Within DFT-r2SCAN, a K-for-Rb substitution in vacancy-ordered double perovskite Rb2PtCl6 (sublattice concentration 1/8) is found to have a ΔE_sub of 0.16 eV.